Simulation summary

When the gas-phase reaction GeH2I2 → GeH2I + I is calculated with PBE0-D3(BJ), the d(Ge-I) to the leaving ligand in the reactant is 2.505 Å, the total Wiberg-Mayer bond order to the dissociating ligand is 0.98, the compliance-based force constant of the bond that breaks is 172 N/m, the atoms-in-molecules (AIM) charge on the leaving ligand in the reactant is -0.34 e and the De (frozen fragment geometries) is 297 kJ mol⁻¹.